{"formula": "rocksalt (RS) AlN supercell with 18.8 substitutional Be atoms per 100 cation sites and 6.25 compensating vacancies per 100 N sites", "case": "stress-free, one quasi-random Al39Be9N45 cell", "xc": "r2SCAN+rVV10", "remark": "this method missed its lab check", "energy relative to the wurtzite phase [meV per formula unit]": 300.8}
{"formula": "diamond-cubic germanium", "sg": "Fd-3m, no. 227", "case": "substitutional Au atom (Au_{Ge}), at the measured lattice, charge 0, spin 1/2, about Cs symmetry", "xc": "r2SCAN on HSE06 geometries", "remark": "sensitive to the k-mesh", "total spin population on the Au atoms [electrons]": 0.14, "total spin population on the Ge atoms [electrons]": 0.86}
{"formula": "Ir(111), with a quarter layer of O in fcc hollows (2×2)", "case": "Mo atom (in Cl4Mo; bonded to 4 Cl, and to O and 2 Ir of the surface) of reacted MoCl5 (split into Cl4Mo (on Ir and O) and Cl (on Ir)), coverage 0.98 per nm²", "xc": "PBEsol ΔSCF on r2SCAN+rVV10 geometries", "remark": "not checked against measurements; other products may be lower; less sure for a transition metal in a compound", "vacuum-referenced Mo 3d5/2 binding-energy shift from Mo bonded to 6 C in gas-phase molybdenum hexacarbonyl (using the adsorbate-free surface's work function) [eV]": 0.18}
{"formula": "bare wurtzite ZnO(10-10)", "case": "ligand transfer O* + SOF2 → O-SOF* + F*, which hands F to a top Zn atom (originally bonded to 3 O), 1.34 nm² cell", "xc": "transition-state theory on rev-vdW-DF2//r2SCAN+rVV10", "remark": "not checked against measurements", "log10 r (r in s⁻¹ per free site) from the gas phase at 1 Torr, 150 °C": 3.8, "log10 r (r in s⁻¹ per free site) from the gas phase at 1 Torr, 250 °C": 3.1, "log10 r (r in s⁻¹ per free site) from the gas phase at 1 Torr, 350 °C": 2.7, "log10 of the unimolecular rate constant in s⁻¹ at 150 °C, adsorbed state to transition state": 7.3, "log10 of the unimolecular rate constant in s⁻¹ at 250 °C, adsorbed state to transition state": 8.2, "log10 of the unimolecular rate constant in s⁻¹ at 350 °C, adsorbed state to transition state": 8.8}